Calculated properties

cadmium pyrotantalate (Cd$_{2}$Ta$_{2}$O$_{7}$) in Fd$\bar{3}$m
functional: r²SCAN
mass per unit volume: 8.27 g cm⁻³
E$_{hull}$ (compound itself excluded from the hull): -24 meV atom⁻¹
crystal binding energy relative to isolated atoms: 5.95 eV per atom

Bi$_{4}$GeTe$_{7}$ in P$\bar{3}$m1
functional: r2SCAN+D4
mass per unit volume: 7.37 g cm⁻³
E$_{hull}$ (compound itself excluded from the hull): 15 meV atom⁻¹
observed: density 7.638 g/cm³ (trigonal, calculated from X-ray cell)

ordered Ba$_{1.5}$Sr$_{0.5}$MgSi$_{2}$O$_{7}$ in Cm
functional: r2SCAN+rVV10
mass per unit volume: 4.16 g cm⁻³
E$_{hull}$ (compound itself excluded from the hull): 5 meV atom⁻¹
crystal binding energy relative to isolated atoms: 6.23 eV per atom

perovskite SrBiO$_{3}$
functional: r²SCAN
mass per unit volume: 7.38 g cm⁻³
E$_{hull}$ (compound itself excluded from the hull): -4 meV atom⁻¹
crystal binding energy relative to isolated atoms: 4.49 eV per atom

La$_{8}$Ge$_{3}$Te$_{4}$S in R$\bar{3}$m
functional: r2SCAN+rVV10
mass per unit volume: 6.13 g cm⁻³
E$_{hull}$ (compound itself excluded from the hull): 2 meV atom⁻¹
crystal binding energy relative to isolated atoms: 5.38 eV per atom
electronic DOS g(E$_{F}$): 0.32 per eV per atom

TmAuW$_{2}$O$_{8}$ in Pmmn, no spin
functional: HSE06
mass per unit volume: 6.54 g cm⁻³

Cu2ZrTe3 in C2/m
functional: r²SCAN
mass per unit volume: 6.54 g cm⁻³
crystal binding energy relative to isolated atoms: 3.99 eV per atom

Pb$_{15}$RuTe$_{24}$ in P1
functional: r2SCAN+rVV10
mass per unit volume: 7.82 g cm⁻³
E$_{hull}$ (compound itself excluded from the hull): 117 meV atom⁻¹
crystal binding energy relative to isolated atoms: 3.11 eV per atom

Lu7Y8ScO16(O2)8 in Cm
functional: r²SCAN
mass per unit volume: 6.96 g cm⁻³
E$_{hull}$ (compound itself excluded from the hull): 25 meV atom⁻¹
crystal binding energy relative to isolated atoms: 6.50 eV per atom

scheelite-type YAsO4 in I41/a
functional: r²SCAN
mass per unit volume: 5.41 g cm⁻³
E$_{hull}$ (compound itself excluded from the hull): 7 meV atom⁻¹
crystal binding energy relative to isolated atoms: 5.67 eV per atom
observed: YAsO4 (chernovite, I41/amd): density 4.866 g/cm³ (single crystal, calculated from X-ray cell)

ScCoGe in Pnma
functional: r²SCAN
mass per unit volume: 6.34 g cm⁻³
E$_{hull}$ (compound itself excluded from the hull): -41 meV atom⁻¹
crystal binding energy relative to isolated atoms: 4.90 eV per atom
electronic DOS g(E$_{F}$): 0.29 per eV per atom

NiAgIn$_{4}$ in P4/nbm
functional: r²SCAN
mass per unit volume: 8.51 g cm⁻³
E$_{hull}$ (compound itself excluded from the hull): 65 meV atom⁻¹
crystal binding energy relative to isolated atoms: 2.91 eV per atom
electronic DOS g(E$_{F}$): 0.44 per eV per atom

Ti4SnO10 in P-1
functional: r²SCAN
mass per unit volume: 4.83 g cm⁻³
E$_{hull}$ (compound itself excluded from the hull): 30 meV atom⁻¹
crystal binding energy relative to isolated atoms: 6.36 eV per atom

Sb2S in P21/m
functional: r2SCAN+rVV10
mass per unit volume: 4.80 g cm⁻³
E$_{hull}$ (compound itself excluded from the hull): 129 meV atom⁻¹
crystal binding energy relative to isolated atoms: 2.94 eV per atom
electronic DOS g(E$_{F}$): 0.03 per eV per atom

Sb$_{2}$Te$_{2}$S in Pnma
functional: r2SCAN+rVV10
mass per unit volume: 5.90 g cm⁻³
E$_{hull}$ (compound itself excluded from the hull): 44 meV atom⁻¹
crystal binding energy relative to isolated atoms: 2.88 eV per atom

Mg3PdAl4(HPO4)4(PO4)4·8H2O in P1
functional: r²SCAN
mass per unit volume: 2.61 g cm⁻³
E$_{hull}$ (compound itself excluded from the hull): 21 meV atom⁻¹
crystal binding energy relative to isolated atoms: 4.81 eV per atom

RbCo$_{2}$Al$_{9}$ in P6/mmm
functional: r²SCAN
mass per unit volume: 3.48 g cm⁻³
E$_{hull}$ (compound itself excluded from the hull): -13 meV atom⁻¹
crystal binding energy relative to isolated atoms: 3.82 eV per atom
electronic DOS g(E$_{F}$): 0.28 per eV per atom

Pb$_{2}$SiO$_{6}$ in C2/c
functional: r²SCAN
mass per unit volume: 7.57 g cm⁻³
E$_{hull}$ (compound itself excluded from the hull): 170 meV atom⁻¹
crystal binding energy relative to isolated atoms: 4.52 eV per atom

MgSnO3 in R3c
functional: r²SCAN
mass per unit volume: 5.70 g cm⁻³
E$_{hull}$ (compound itself excluded from the hull): 6 meV atom⁻¹
crystal binding energy relative to isolated atoms: 5.01 eV per atom

RhCuAl$_{2}$ in Fm$\bar{3}$m
functional: r²SCAN
mass per unit volume: 6.96 g cm⁻³
E$_{hull}$ (compound itself excluded from the hull): 80 meV atom⁻¹
crystal binding energy relative to isolated atoms: 4.80 eV per atom
electronic DOS g(E$_{F}$): 0.33 per eV per atom

ThSbTe in P4/nmm
functional: r2SCAN+rVV10
mass per unit volume: 8.94 g cm⁻³
E$_{hull}$ (compound itself excluded from the hull): -50 meV atom⁻¹
crystal binding energy relative to isolated atoms: 5.11 eV per atom
electronic DOS g(E$_{F}$): 0.41 per eV per atom

sinoite (disilicon dinitride oxide), no spin
functional: r²SCAN
mass per unit volume: 2.81 g cm⁻³
crystal binding energy relative to isolated atoms: 6.17 eV per atom
observed: Si2ON2 (sinoite, Cmc21): density 2.84 g/cm³ (calculated from X-ray cell)

Sc$_{2}$NiIr$_{5}$B$_{2}$ in P4/mbm
functional: r²SCAN
mass per unit volume: 14.37 g cm⁻³
E$_{hull}$ (compound itself excluded from the hull): 28 meV atom⁻¹
crystal binding energy relative to isolated atoms: 6.82 eV per atom
electronic DOS g(E$_{F}$): 0.31 per eV per atom

PdPt15Se16 in Fmmm
functional: r²SCAN
mass per unit volume: 10.29 g cm⁻³
E$_{hull}$ (compound itself excluded from the hull): 18 meV atom⁻¹
crystal binding energy relative to isolated atoms: 4.43 eV per atom